* substitutional N at the O site in a-InGaZnO with In:Ga:Zn = 3:1:1, at an O site originally bonded to Ga at 1.86 Å, Zn at 2.06 Å, In at 2.34 Å, In at 2.48 Å: r²SCAN (remark: a learned potential made the glass; not checked against measurements, and a related check on crystals missed; a single hole may be bound too weakly; one site in one model) effective Hubbard correlation energy U of the defect -0.19 eV
* interstitial O$_{2}$ molecule in amorphous In-Ga-Zn oxide (In:Ga:Zn = 5:1:6), at a site beside a void where it rests at charge 0 as a triplet O2 molecule, with O bonded to In at 2.64 Å, and O bonded to Zn at 2.29 Å, Zn at 2.38 Å: DD-PBE0 (remark: a learned potential made the glass; not checked against measurements, and a related check on crystals missed; one site in one model; includes a lasting rearrangement of the glass) effective Hubbard correlation energy U of the defect -0.17 eV
* O-site N dopant in a-InGaZnO$_{4}$, at an O site originally bonded to Ga at 1.84 Å, Ga at 1.88 Å, Zn at 2.03 Å: DD-PBE0 (remark: a learned potential made the glass; not checked against measurements, and a related check on crystals missed; a single hole may be bound too weakly; one site in one model) effective Hubbard correlation energy U of the defect -0.02 eV
* O_i defect in amorphous In-Ga-Zn oxide, cation ratio In:Ga:Zn = 1:1:4, at a site where it rests at charge 0 as a peroxide ion, with O bonded to Zn at 2.09 Å, Zn at 2.48 Å, In at 2.58 Å, and O bonded to Zn at 2.07 Å, In at 2.20 Å, In at 2.23 Å: r²SCAN (remark: a learned potential made the glass; not checked against measurements, and a related check on crystals missed; a single hole may be bound too weakly; one site in one model) effective Hubbard correlation energy U of the defect 0.20 eV
* N_O in amorphous In-Ga oxide (In:Ga = 1:1), at an O site originally bonded to Ga at 1.81 Å, In at 2.05 Å, In at 2.21 Å: HSE06 (remark: a learned potential made the glass; not checked against measurements, and a related check on crystals missed; a single hole may be bound too weakly; one site in one model) effective Hubbard correlation energy U of the defect -0.22 eV
* substitutional N at the O site in a-InGaZnO with In:Ga:Zn = 10:1:1, at an O site originally bonded to In at 2.09 Å, In at 2.15 Å, In at 2.18 Å: r²SCAN (remark: a learned potential made the glass; not checked against measurements, and a related check on crystals missed; a single hole may be bound too weakly; one site in one model) effective Hubbard correlation energy U of the defect 0.52 eV
* an O vacancy near the interface of Al2O3 on 4H-SiC(0001), 1.8 Å into the amorphous Al2O3 from interface 2, the C face, (000-1), of 4H-SiC against Al2O3, at a site bonded to 3 Al: HISS (remark: one site in one model; includes a wider rearrangement of the stack; not converged with the cell's size; a lower structure may be missing; the same calculation in HSE06 missed its lab check) effective U for charge state +1 0.47 eV
* N_O in amorphous Ga-Zn oxide (Ga:Zn = 2:1), at an O site originally bonded to Ga at 1.82 Å, Ga at 1.84 Å, Zn at 1.95 Å: HSE06 (remark: a learned potential made the glass; not checked against measurements, and a related check on crystals missed; a single hole may be bound too weakly; one site in one model) effective Hubbard correlation energy U of the defect 0.45 eV
* O vacancy close to the interface between SiO$_{2}$ and the underlying Si$_{3}$N$_{4}$, 5.2 Å into the amorphous SiO2 from interface 2, at a site bonded to 2 Si: HSE06 (remark: one site in one model; not converged with the cell's size; this method missed its lab check) effective U for charge state +1 -1.41 eV
* N_O in amorphous In-Ga oxide (In:Ga = 3:1), at an O site originally bonded to Ga at 1.93 Å, In at 2.14 Å, In at 2.16 Å, In at 2.27 Å: HSE06 (relaxed in HSE06) (remark: a learned potential made the glass; not checked against measurements, and a related check on crystals missed; one site in one model) effective Hubbard correlation energy U of the defect -0.88 eV
* O vacancy near the interface of HfO$_{2}$/SiO$_{2}$ on Si(001), 4.5 Å into the amorphous HfO2 from interface 2, the first interface of SiO2 with HfO2, at a site bonded to 3 Hf: HISS (remark: one site in one model; a nearby site is lower; a lower state of another sort isn't counted; not converged with the cell's size; a lower structure may be missing; the same calculation in HSE06 missed its lab check) effective U for charge state +1 -0.57 eV
* an O vacancy near the interface of amorphous ZrO2 on amorphous Al2O3, 3.1 Å into the amorphous ZrO2 from interface 2, at a site bonded to 2 Zr: r²SCAN (remark: one site in one model; not converged with the cell's size; a lower structure may be missing; the same calculation in HSE06 missed its lab check) effective U for charge state +1 0.54 eV
* O-vacancy defect near the interface between GeO$_{2}$ and Ge(001), 4.9 Å into the amorphous GeO2 from interface 2, at a site bonded to 2 Ge: TASK (remark: one site in one model; the same calculation in HSE06 missed its lab check) effective U for charge state -1 -0.35 eV
* interfacial Si dangling bond (O₂Si back-bonds) at the Si(111)/SiO$_{2}$ interface, 1.4 Å into the amorphous SiO2 from interface 1: TASK (remark: one site in one model; the same calculation in HSE06 missed its lab check) effective U for charge state 0 1.23 eV
* interstitial H near the Si$_{3}$N$_{4}$/Al$_{0.25}$Ga$_{0.75}$N interfaces on both polar faces, 1.7 Å into the amorphous Si3N4 from interface 1, the metal face, (0001), of Al0.25Ga0.75N against Si3N4, bonded to 1 N at charge +1, bonded to 1 Ga at charge -1: HISS (remark: one site in one model; the defect moves or rebonds away from this site; the H stays a proton, with its electrons on the stack's own atoms; the same calculation in HSE06 missed its lab check) effective U for charge state 0 -0.86 eV
* self-trapped-hole peroxide center with net charge +2 in amorphous In-Zn mixed oxide ([In]:[Zn] = 1:2), mean over sites at the top of the valence band: HSE06 (relaxed in HSE06) (remark: a learned potential made the glass; not checked against measurements, and a related check on crystals missed) effective Hubbard correlation energy U of the defect -0.65 eV
* N on O's site in amorphous In-Ga-Zn oxide (In:Ga:Zn = 1:4:1), at an O site originally bonded to Ga at 1.82 Å, Ga at 2.03 Å, Ga at 2.18 Å, In at 2.34 Å: HISS (remark: a learned potential made the glass; not checked against measurements, and a related check on crystals missed; a single hole may be bound too weakly; one site in one model) effective Hubbard correlation energy U of the defect 0.23 eV
* O_i near the a-HfO$_{2}$/a-In$_{3}$GaZn$_{2}$O$_{8}$ interface, 1.8 Å into the amorphous In3GaZn2O8 from interface 1, bonded to 1 Hf + 1 In + 1 O at charge +2, bonded to 2 Hf + 1 Zn at charge -2: TASK (remark: one site in one model; its depth differs with its charge; the same calculation in HSE06 missed its lab check) effective U for charge state +1 1.11 eV, effective U for charge state 0 1.10 eV, effective U for charge state -1 -0.19 eV
* oxygen interstitial (O_i) in amorphous Ga-Zn oxide with Ga:Zn = 1:2, at a site where it rests at charge 0 as a peroxide ion, with O bonded to Zn at 1.97 Å, Zn at 2.04 Å, Zn at 2.20 Å, and O bonded to Zn at 2.01 Å, Ga at 2.20 Å, Zn at 2.50 Å: HSE06 (remark: a learned potential made the glass; not checked against measurements, and a related check on crystals missed; a single hole may be bound too weakly; one site in one model; includes a lasting rearrangement of the glass) effective Hubbard correlation energy U of the defect -0.59 eV
* interstitial O$_{2}$ molecule in amorphous In-Ga-Zn oxide (In:Ga:Zn = 1:3:2), at a site beside a void where it rests at charge 0 as a triplet O2 molecule, with O bonded to no metal, and O bonded to no metal: DD-PBE0 (remark: a learned potential made the glass; not checked against measurements, and a related check on crystals missed; one site in one model) effective Hubbard correlation energy U of the defect 0.98 eV
* interstitial C near the interface of SiO2 on the polar faces of 4H-SiC, 4.2 Å into the 4H-SiC from interface 1, the Si face, (0001), of 4H-SiC against SiO2, bonded to 1 C + 2 Si at charge +2, bonded to 1 C + 3 Si at charge -2: r²SCAN (remark: one site in one model; a lower state of another sort isn't counted; the same calculation in HSE06 missed its lab check) effective U for charge state +1 0.75 eV
* N_O in amorphous Ga-Zn oxide (Ga:Zn = 1:5), at an O site originally bonded to Ga at 1.82 Å, Zn at 1.94 Å, Zn at 2.07 Å, Zn at 2.11 Å: HISS (remark: a learned potential made the glass; not checked against measurements, and a related check on crystals missed; a single hole may be bound too weakly; one site in one model; includes a lasting rearrangement of the glass) effective Hubbard correlation energy U of the defect -0.42 eV
* interstitial O near the interface of amorphous SiO2 on amorphous InGaZnO4, 3.2 Å into the amorphous InGaZnO4 from interface 2, bonded to 2 In + 1 O at charge +1, bonded to 3 In + 1 Zn at charge -2: HSE06 (remark: one site in one model; includes a wider rearrangement of the stack; this method missed its lab check) effective U for charge state 0 1.57 eV, effective U for charge state -1 -1.52 eV
* an O vacancy near the interface of amorphous Al2O3 on bixbyite In2O3(001), 7.3 Å into the bixbyite In2O3 from interface 1, at a site bonded to 4 In: TASK (remark: one site in one model; not converged with the cell's size; the same calculation in HSE06 missed its lab check) effective U for charge state +1 -0.08 eV
* N on O's site in amorphous In-Ga-Zn oxide (In:Ga:Zn = 2:1:3), at an O site originally bonded to Zn at 1.85 Å, Zn at 2.10 Å, In at 2.15 Å: r²SCAN (remark: a learned potential made the glass; not checked against measurements, and a related check on crystals missed; a single hole may be bound too weakly; one site in one model) effective Hubbard correlation energy U of the defect -0.20 eV
* interstitial O in amorphous Ga2O3, at a site where it rests at charge 0 as a peroxide ion, with O bonded to Ga at 1.93 Å, Ga at 1.95 Å, and O bonded to Ga at 1.93 Å: HISS (remark: a learned potential made the glass; not checked against measurements, and a related check on crystals missed; a single hole may be bound too weakly; one site in one model) effective Hubbard correlation energy U of the defect -0.43 eV
* dangling bond on a Si atom bound to one other Si and two O atoms in the vicinity of the SiO$_{2}$ interface on (110) Si$_{0.75}$Ge$_{0.25}$ pseudomorphic to Si, 1.4 Å into the amorphous SiO2 from interface 1: HISS (remark: one site in one model; the same calculation in HSE06 missed its lab check) effective U for charge state 0 1.11 eV
* interstitial O in amorphous In-Ga-Zn oxide (In:Ga:Zn = 3:1:2), at a site where it rests at charge 0 as a peroxide ion, with O bonded to Ga at 1.92 Å, Zn at 1.98 Å, and O bonded to Ga at 2.02 Å, Ga at 2.09 Å: HISS (remark: a learned potential made the glass; not checked against measurements, and a related check on crystals missed; a single hole may be bound too weakly; one site in one model) effective Hubbard correlation energy U of the defect -2.07 eV
* O_i near the a-HfO$_{2}$/a-InGaZnO$_{4}$ interface, 1.8 Å into the amorphous HfO2 from interface 1, bonded to 3 Hf at charge +2, bonded to 1 Ga + 2 Hf + 1 In at charge -2: HISS (remark: one site in one model; the defect moves or rebonds away from this site; not converged with the cell's size; the same calculation in HSE06 missed its lab check) effective U for charge state +1 -0.68 eV
* dangling bond of Si3≡Si• type near the Si(001)/Al$_{2}$O$_{3}$ interface, 0.9 Å into the Si from interface 1, the upper (001) face of Si against Al2O3: HSE06 (remark: one site in one model; this method failed its lab check) effective U for charge state 0 0.54 eV
* self-trapped-hole peroxide center with net charge +2 in amorphous In-Zn mixed oxide ([In]:[Zn] = 5:1), on atoms within a few Å of an O site at the top of the valence band, originally bonded to Zn at 1.97 Å, Zn at 1.99 Å, In at 2.11 Å, In at 2.28 Å: r²SCAN (remark: a learned potential made the glass; not checked against measurements, and a related check on crystals missed; a single hole may be bound too weakly; one site in one model; the holes would rather be in the valence band) effective Hubbard correlation energy U of the defect 0.23 eV
* missing O atom near the interface of an Al$_{2}$O$_{3}$ film on Al$_{0.25}$Ga$_{0.75}$N(0001), 3.9 Å into the amorphous Al2O3 from interface 2, the N face, (000-1), of Al0.25Ga0.75N against Al2O3, at a site bonded to 4 Al: HISS (remark: one site in one model; a lower structure may be missing; the same calculation in HSE06 missed its lab check) effective U for charge state +1 -1.14 eV